Computed values

* amorphous InGaZnO4, O atom (bonded to 2 In, 1 Ga and 1 Zn; 2.03 Å from the defect) at an O vacancy holding two H (charge +2; as one H on metal and a hydroxyl; the missing O was bonded to 2 Ga and 1 Zn; nearest metals Ga at 2.0 Å, Zn at 2.1 Å, Ga at 2.5 Å, Ga at 3.1 Å and In at 3.4 Å): HSE06 on r2SCAN geometries (remark: such values missed their lab check; a learned potential made the glass; the sign means little, as η is near 1) quadrupole coupling C_Q of ¹⁷O -2.31 MHz